Simulation summary

According to r²SCAN, Ga_i at the a-SiO2/a-InGaZnO4 interface (model no. 2) (2.3 Å into the amorphous SiO2 from interface 2, bonded to 5 O at charge +3, bonded to 1 O at charge +1, Fermi level at the VBM of amorphous InGaZnO4, against α-Ga) (remark: one site in one model; not converged with the cell's size; an unsure charge correction; its depth differs with its charge; not checked against measurements) has a formation energy of the +3 charge state of -5.53 eV.

According to HSE, substitutional N on an O site near the amorphous HfO2/amorphous InGaZn4O7 interface (5.5 Å into the amorphous HfO2 from interface 2, at a site bonded to 4 Hf, Fermi level at the VBM of amorphous InGaZn4O7, against N2 molecules and O2 molecules) (remark: one site in one model; includes a wider rearrangement of the stack; not converged with the cell's size; not checked against measurements) has a formation energy of the +5 charge state of -6.92 eV, a formation energy of the +4 charge state of -4.60 eV, a formation energy of the +3 charge state of -2.00 eV, a formation energy of the +2 charge state of 0.38 eV and a formation energy of the +1 charge state of 2.89 eV.

According to HSE, substitutional W on an Ga site near the amorphous Al2O3/amorphous InGaZnO4 interface (0.6 Å into the amorphous InGaZnO4 from interface 2, at a site bonded to 5 O, Fermi level at the VBM of amorphous InGaZnO4, against bcc W and α-Ga) (remark: one site in one model; not converged with the cell's size; an unsure charge correction; a hybrid's energy for a metal is a doubtful reference; not checked against measurements) has a formation energy of the +3 charge state of -8.06 eV.

At the optB88-vdW//rev-vdW-DF2 level, cyclo-C(CCH3)CHCHCHCH adsorbed on the Co/Si-terminated CoSi2(110) surface (remark: the same calculation in rev-vdW-DF2 missed its lab check; the surface itself rearranges) shows a reaction energy of formation from gaseous CH4 and gaseous H2 of 6.36 eV.

At the optB88-vdW//rev-vdW-DF2 level, N(ads) on Rh(111) predosed with Cl to 6.0 atoms per nm² (in-plane cell area 1.01 nm²) (remark: the same calculation in rev-vdW-DF2 missed its lab check on clean surfaces) shows a reaction energy of formation from gaseous NH3 and gaseous H2 of 0.94 eV and a shift in adsorption energy vs. the clean surface (positive if weaker) of 0.57 eV.

At the rev-vdW-DF2 level, CH2 adsorbed on the Ru(0001) surface precovered with 2.0 × 10^14 CH2CHCHCH2/cm² (in-plane cell area 1.02 nm²) (remark: this method missed its lab check on clean surfaces) shows a reaction energy of formation from gaseous CH4 and gaseous H2 of 0.55 eV and a shift in adsorption energy vs. the clean surface (positive if weaker) of 0.14 eV.

According to r²SCAN+rVV10//rev-vdW-DF2, SiH3SiH2SiH2 adsorbed on the Co/Si-terminated (100) surface of CoSi precovered with 3.2 Me-amd per nm² (1.56 nm² cell, Me-amd: N,N'-dimethylacetamidinate) (remark: the same calculation in rev-vdW-DF2 missed its lab check on clean surfaces; the layer has a lower arrangement that the search missed; the slab's lower magnetic state isn't used) has a reaction energy of formation from gaseous SiH4 and gaseous H2 of -0.81 eV.

According to HISS, N vacancy close to the GaN(0001)/HfO2 interface (6.2 Å into the GaN from interface 2, the N face, (000-1), of GaN against HfO2, at a site bonded to 4 Ga, Fermi level at the VBM of GaN, against N2 molecules) (remark: one site in one model; not checked against measurements) has a formation energy of the +3 charge state of -1.00 eV, a formation energy of the +2 charge state of 0.09 eV, a formation energy of the +1 charge state of 1.04 eV, a formation energy of the 0 charge state of 4.66 eV and a formation energy of the -1 charge state of 8.26 eV.

At the HISS level, interstitial Cu atom in the vicinity of the a-Al2O3/a-InGa3Zn2O8 interface (1.0 Å into the amorphous InGa3Zn2O8 from interface 2, bonded to 4 O at charge +3, bonded to 2 O at charge +1, Fermi level at the VBM of amorphous InGa3Zn2O8, against fcc Cu) (remark: one site in one model; includes a wider rearrangement of the stack; a hybrid's energy for a metal is a doubtful reference; not checked against measurements) shows a formation energy of the +1 charge state of -2.45 eV.

According to r²SCAN+rVV10//rev-vdW-DF2, CH3C(O)2CHC(CH3)O adsorbed on Ir(100) (remark: the same calculation in rev-vdW-DF2 missed its lab check) has an E_form (ref. CH4(g), H2O(g), H2(g)) of 4.48 eV.

At the HSE level, interstitial O near the interfaces of HfO2 on an interfacial SiO2 layer on Si(001) (0.9 Å into the amorphous HfO2 from interface 2, the first interface of SiO2 with HfO2, bonded to 1 Hf + 1 O + 1 Si at charge 0, bonded to 1 Hf + 2 Si at charge -2, Fermi level at the VBM of Si, against O2 molecules) (remark: one site in one model; includes a wider rearrangement of the stack; not converged with the cell's size; not checked against measurements) shows a formation energy of the 0 charge state of 1.00 eV.

According to RPBE//rev-vdW-DF2, CH3C(C)NH* on Pt(111) (remark: the same calculation in rev-vdW-DF2 missed its lab check) has an E_form (ref. CH4(g), NH3(g), H2(g)) of 4.29 eV.

At the HISS level, a silicon vacancy close to the Si(001)/Si2N2O interface (at a depth of 3.5 Å in the Si from interface 1, site bound to 4 Si, Fermi energy at the Si valence band edge, Si as reference state) (remark: one site in one model; a broken-symmetry spin state; not checked against measurements) shows a formation energy of the +1 charge state of 4.27 eV and a formation energy of the 0 charge state of 4.41 eV.

At the r²SCAN level, H_i in the interfacial region of SiO2 on Si(111) (0.8 Å deep on the Si side of interface 1, 2 Si bonds for q = +1, 1 Si bonds for q = -1, EF = E_VBM(Si), μ from H2 molecules) (remark: one site in one model; its depth differs with its charge; not checked against measurements) shows a formation energy of the -1 charge state of 2.16 eV.

At the RPBE//rev-vdW-DF2 level, AlHI adsorbed on Al-terminated Ni2Al3(10-11) (remark: the same calculation in rev-vdW-DF2 missed its lab check) shows a formation energy using bulk aluminum and the gas-phase HI molecule as references of -1.83 eV.

According to RPBE//rev-vdW-DF2, Si(ads) on Mo(321) predosed with Si to 5.4 atoms per nm² (in-plane cell area 1.11 nm²) (remark: the same calculation in rev-vdW-DF2 missed its lab check on clean surfaces) has a reaction energy of formation from gaseous SiH4 and gaseous H2 of -0.45 eV and a shift in adsorption energy vs. the clean surface (positive if weaker) of 1.06 eV.

At the RPBE//rev-vdW-DF2 level, atomic H on the (110) facet of CoAl terminated by both Al and Co, precovered with 6.6 Al(CH3) per square nanometre (in-plane cell area 0.91 nm²) (remark: the same calculation in rev-vdW-DF2 missed its lab check on clean surfaces) shows a ΔEf (vs. H2(g)) of -0.33 eV and a shift in adsorption energy vs. the clean surface (positive if weaker) of 0.27 eV.

At the HSE level, a near-interface V_Ga at the Al2O3/In0.5Ga0.5As(001) interface, As-terminated (2.4 Å into the In0.5Ga0.5As from interface 1, the upper As-terminated (001) face of In0.5Ga0.5As against Al2O3, at a site bonded to 4 As, Fermi level at the VBM of In0.5Ga0.5As, against α-Ga) (remark: one site in one model; includes a wider rearrangement of the stack; not converged with the cell's size; a hybrid's energy for a metal is a doubtful reference; not checked against measurements) shows a formation energy of the -1 charge state of 1.88 eV and a formation energy of the -3 charge state of 3.42 eV.

According to HSE, an O vacancy near the interface of Al2O3 on In-terminated InP(001) (3.3 Å into the amorphous Al2O3 from interface 2, the lower cation-terminated (001) face of InP against Al2O3, at a site bonded to 3 Al, Fermi level at the VBM of InP, against O2 molecules) (remark: one site in one model; a nearby site is lower; a lower state of another sort isn't counted; includes a wider rearrangement of the stack; a lower structure may be missing; not checked against measurements) has a formation energy of the +2 charge state of 3.37 eV.

According to r²SCAN+rVV10//rev-vdW-DF2, HfH(cyclo[CCHCHCHCH]) adsorbed on Hf/N-terminated HfN(100) (remark: the same calculation in rev-vdW-DF2 missed its lab check) has a formation energy, ΔE_form, using solid Hf, CH4 gas and H2 gas as references of 4.47 eV.

At the r²SCAN+rVV10//rev-vdW-DF2 level, PF3-precovered (3.7 nm⁻²), Si-terminated Mo3Si(110) with adsorbed SiH3SiH2SiH2 (in-plane cell area 1.35 nm²) (remark: the same calculation in rev-vdW-DF2 missed its lab check on clean surfaces) shows a reaction energy of formation from gaseous SiH4 and gaseous H2 of -1.43 eV.

At the RPBE//rev-vdW-DF2 level, CH3N on the Sc/Si-terminated ScSi(010) surface (c < a < b setting) (remark: the same calculation in rev-vdW-DF2 missed its lab check) shows an E_form (ref. CH4(g), NH3(g), H2(g)) of 1.30 eV.

At the HISS level, an O vacancy near the SiO2/polar-Al0.25Ga0.75N interfaces (1.4 Å into the amorphous SiO2 from interface 1, the metal face, (0001), of Al0.25Ga0.75N against SiO2, at a site bonded to 1 Ga + 2 Si, Fermi level at the VBM of Al0.25Ga0.75N, against O2 molecules) (remark: one site in one model; includes a wider rearrangement of the stack; not converged with the cell's size; not checked against measurements) shows a formation energy of the +2 charge state of -1.50 eV and a formation energy of the 0 charge state of 5.15 eV.

According to r²SCAN+rVV10//rev-vdW-DF2, Ti(CH3)2Cp adsorbed on Si/Ti-terminated Ti5Si3(0001) (remark: the same calculation in rev-vdW-DF2 missed its lab check; run without spin, with rev-vdW-DF2's change with spin added; the program warned about an electronic state) has a formation energy, ΔE_form, using solid Ti, CH4 gas and H2 gas as references of 3.95 eV.

According to optB88-vdW//rev-vdW-DF2, CHCHNCH on the Al-terminated (100) surface of NiAl (remark: the same calculation in rev-vdW-DF2 missed its lab check) has an E_form (ref. CH4(g), NH3(g), H2(g)) of 2.58 eV.

According to HSE, a vacancy on the C site near the interface of SiO2 on the polar faces of 4H-polytype SiC, model 3 (5.8 Å into the 4H-SiC from interface 2, the C face, (000-1), of 4H-SiC against SiO2, at a site bonded to 4 Si, Fermi level at the VBM of 4H-SiC, against graphite) (remark: one site in one model; not checked against measurements) has a formation energy of the +2 charge state of 1.64 eV, a formation energy of the +1 charge state of 3.11 eV, a formation energy of the 0 charge state of 4.68 eV, a formation energy of the -1 charge state of 7.51 eV and a formation energy of the -2 charge state of 10.26 eV.

According to rev-vdW-DF2, SiH3 adsorbed on Ni/Si-terminated NiSi(111) precovered with 8.6 CO per nm² (1.16 nm² cell) (remark: this method missed its lab check on clean surfaces; the surface itself rearranges; the layer rearranges into a higher form than its reference, and a lower one may exist) has a reaction energy of formation from gaseous SiH4 and gaseous H2 of -0.41 eV and a shift in adsorption energy vs. the clean surface (positive if weaker) of 0.46 eV.

According to r²SCAN+rVV10//rev-vdW-DF2, TiCp2(NH) adsorbed on N/Ti-terminated TiN(100) (remark: the same calculation in rev-vdW-DF2 missed its lab check) has an energy of formation from Ti(s), CH4(g), NH3(g) and H2(g) of 9.14 eV.

According to HISS, an O vacancy near the interface of amorphous SiO2 on β-Ga2O3(010) (3.1 Å into the amorphous SiO2 from interface 1, at a site bonded to 2 Si, Fermi level at the VBM of β-Ga2O3, against O2 molecules) (remark: one site in one model; not checked against measurements) has a formation energy of the 0 charge state of 5.50 eV.

According to HSE, interstitial H near the interface of SiO2 on GaN(1-100) (2.1 Å into the amorphous SiO2 from interface 1, bonded to 1 O at charge +1, bonded to 1 Ga at charge -1, Fermi level at the VBM of GaN, against H2 molecules) (remark: one site in one model; the H stays a proton, with its electrons on the stack's own atoms; not checked against measurements) has a formation energy of the 0 charge state of 1.15 eV.

According to RPBE//rev-vdW-DF2, Al(dmap)I adsorbed on Al/Cu-terminated η2-CuAl(001) (axes b < c < a) (dmap: 1-dimethylamino-2-propoxide) (remark: the same calculation in rev-vdW-DF2 missed its lab check) has a formation energy, reference states Al(s), CH4(g), H2O(g), NH3(g), HI(g) and H2(g) of 2.85 eV.

According to rev-vdW-DF2, AlHCp adsorbed on Al/Cu-terminated θ-CuAl2(101) (remark: this method missed its lab check; some starts fell apart, so it may be short-lived) has a formation energy, ΔE_form, using solid Al, CH4 gas and H2 gas as references of 5.02 eV.